rev-vdW-DF2 on r2SCAN+rVV10 geometries predicts that the reaction Si-O + H2O → Si-OH + H-O of one molecule with one Si-O bond in amorphous MgSiO3 (at one 1.61 Å bond picked as typical, with the attacked Si bonded to 4 O, and the leaving O to 1 Si and 3 Mg at angles of 82°, 99° and 113° to the bond) (remark: not checked against measurements; a learned potential made the glass; other bonds change too; the search is unsure in glasses with a metal) has an energy of the molecule beside the bond before it reacts (relative to the free gas and the empty glass) of 0.30 eV. scalar-relativistic Hartree-Fock predicts that the Sc–Se pair (neutral atoms, isolated) (lowest electronic state found, head-on collision, by centre-of-mass energy) (remark: not checked against measurements) has a distance of closest approach (at 1000 eV) of 0.539 Å and a distance of closest approach (at 3000 eV) of 0.373 Å. HSE06 ΔSCF on r2SCAN+rVV10 geometries predicts that a C atom (in C2H5Zn; bonded to 2 H, C and Zn) of reacted ZnEt2 (split into C2H5Zn (on As) and C2H5 (on Ga)) on bare GaAs(110) (coverage 0.74 per nm²) (remark: its lab check passed, but had no case like this; other products may be lower) has a core-level C 1s binding energy (from the vacuum level of the adsorbate-free surface, calibrated to one measured line) of 288.61 eV. HSE gives 6.25 cat.% Y-doped tetragonal (P42/nmc) HfO₂ with charge-compensating vacancies on 1.56% of the oxygen sites and the dopants filling consecutive cation planes perpendicular to the c axis of the polar phase (stress-free, Hf30Y2O63 cell) (remark: not checked against measurements; the tetragonal cell is distorted, and is tetragonal only on average) a shortest edge of the pseudocubic cell of 5.088 Å, a middle edge of the pseudocubic cell of 5.095 Å and a longest edge of the pseudocubic cell of 5.160 Å.